Computed values

Ni2BeH (#119) was studied in r²SCAN, where its magnetic moment equals 0.00 μB per atom. Li4Mn3O8 (R-3m) was studied in r²SCAN+U, where its calculated least direct gap equals 2.37 eV. Ca8Au3 (#166) was studied in r²SCAN, where its volume equals 36.0 Å³ per atom. Within r²SCAN+U, KSrCo2O4 (#82) is found to have a volume of 14.2 Å³ per atom. CsLiO (#11) was studied in r²SCAN+rVV10, where its shear modulus equals 9 GPa and its Young's modulus equals 24 GPa. FePO4 (#220) was studied in r²SCAN+U, where its formation energy equals -2.16 eV per atom. In the lab, FePO4 (phase not stated) shows a formation enthalpy of -299.6 kcal/mol (298 K). LiVAlH6 (P-31c) was studied in r²SCAN, where its formation energy equals -0.16 eV per atom. Nb4NiSi (#124) was studied in r²SCAN, where its formation energy equals -0.40 eV per atom. PdZn3 (#139) was studied in r²SCAN, where its formation energy equals -0.38 eV per atom. Rb4BiSnI3 (#160) was studied in r²SCAN+rVV10, where its calculated band gap equals 0.31 eV. Ra2PbMoO6 (#148) was studied in r²SCAN, where its density equals 8.49 g/cm³ and its cohesive energy equals 5.22 eV/atom. Within GGA-PBE, Ag2SeS4 (#5) is found to have a density of 3.69 g/cm³, an energy above competing phases of 79 meV/atom and a cohesive energy of 2.80 eV/atom. CaYNiSi2 (#12) was studied in r²SCAN, where its formation energy equals -0.66 eV per atom. Within r²SCAN, 4H-SiC (P63mc) is found to have a density of 3.22 g/cm³, an energy above competing phases of -299 meV/atom and a cohesive energy of 6.44 eV/atom. Measurements on it find a density of 3.16 g/cm³ (4H). Measurements on SiC (phase not stated) find a cohesive energy of 6.34 eV per atom (bulk 3D crystal). Within r²SCAN+rVV10, In2HfCl6 (P21/c) is found to have a formation energy of -1.71 eV per atom. Within r²SCAN, CaMn2PN4 (#121) is found to have a formation energy of -0.88 eV per atom. Within r²SCAN+rVV10, HfZrO2S2 (#166) is found to have a density of 6.10 g/cm³, an energy above competing phases of 72 meV/atom and a cohesive energy of 6.86 eV/atom. Mn2PtGe (P4/mmm) was studied in r²SCAN, where its magnetic moment equals 0.00 μB per atom. CdGa2GeN4 (#82) was studied in r²SCANh, where its magnetic moment equals 0.00 μB per atom. BaBO2Cl (#4) was studied in r²SCAN+rVV10, where its density equals 3.83 g/cm³, its energy above competing phases equals 19 meV/atom and its cohesive energy equals 6.06 eV/atom. Within r²SCAN, B2 LaMg is found to have a shear modulus of 21 GPa and a Young's modulus of 53 GPa. Hf3GeO7 (#160) was studied in HSE06, where its calculated least direct gap equals 4.63 eV, its calculated band gap with spin-orbit coupling equals 4.41 eV, its density equals 9.51 g/cm³ and its energy above competing phases equals 163 meV/atom. RhBiSb (P21/c) was studied in r²SCAN, where its volume equals 23.5 Å³ per atom. Within r²SCAN, LiGdPb (#186) is found to have a magnetic moment of 0.00 μB per atom.